Computed values

At the r²SCAN+D3(BJ) level, AgGaTeS (space group I2₁2₁2₁) (remark: doubtful: it includes the strain energy of another functional's geometry) shows a ΔH_mix relative to AgGaS₂ (I-42d) and AgGaTe₂ (I-42d) of 33.37 meV/atom.